Simulation summary

- C6H14S5 [C2], at 3 gigapascals: HSE06+D3 calculated energy band gap 4.8 eV
- NbCr6Mo [P4/mmm]: AM05 near-Fermi-level density of states (DOS, window half-width ≈ 0.2 eV) 0.540 states/eV per atom
- Ga2Sc3N5 [C2/m], (010) plane strained biaxially by +3%: PBEsol (remark: doubtful) effective mass of electrons 0.44 m_e
- Ge2MnTe4 [R-3m], +0.5% biaxial strain in the (0001) plane: r²SCAN+rVV10 magnetic moment 0.5 μB/atom